Simulation summary

Task: estimate the rev-vdW-DF2 result for two MoSSe layers in AbA AbA stacking, the top one S-Mo-Se and the bottom one Se-Mo-S from below (at -4% biaxial strain, sites lettered from the bottom, anions in capitals) (remark: not checked against measurements; sensitive to the choice of valence shells).
Answer: energy relative to AbA BcB stacking 67.38 meV per unit cell and interlayer spacing between the facing atomic planes 3.625 Å

Task: estimate the r2SCAN+rVV10 result for a bilayer of WSSe (Se-W-S from the bottom) on WSSe (S-W-Se from the bottom) with its upper layer shifted 5/12 of the cell's long diagonal from AbA AbA stacking (at -4% biaxial strain, sites lettered from the bottom, anions in capitals, AbA BcB is at 1/3) (remark: not checked against measurements).
Answer: energy relative to AbA BcB stacking 5.91 meV per unit cell, interlayer spacing between the facing atomic planes 3.432 Å and electrostatic potential step (vacuum above minus below) -13.8 mV

Task: estimate the HSE06-D3(BJ) on r2SCAN+rVV10 geometries result for a bilayer of H-WSTe (S-W-Te from the bottom) midway between AbA BcB and AbA CaC stacking (sites lettered from the bottom, anions in capitals) (remark: not checked against measurements; sensitive to the layer spacing, which this method didn't relax).
Answer: energy relative to AbA BcB stacking 44.97 meV per unit cell

Q: What does r2SCAN+rVV10 give for a bilayer of H-MoSeTe (Se-Mo-Te from the bottom) in AbA CaC stacking (sites lettered from the bottom, anions in capitals) (remark: not checked against measurements)?
A: The energy relative to AbA BcB stacking is 7.44 meV per unit cell, the electrostatic potential step (vacuum above minus below) is 1477.4 mV and the electron transfer from the lower layer to the upper is 3.32 ×10¹² cm⁻².